Computed values

Compound & Space group & System & Functional & Volume [A^3/atom] \\
\hline
LaMn12B6 & R-3m & - & GGA-PBE & 10.6 \\
Mo4V & Fmmm, No. 69 & uniaxial strain ∥ [100]: -1.5% & PET-OMAD-S (machine-learned potential) & 14.8 \\
PdCo2 & C2/c & - & MACE-MPA-0 (machine-learned potential) & 12.7 \\
double perovskite Cs2AgInBr6 & Fm-3m & - & GGA-PBEsol & 32.5 \\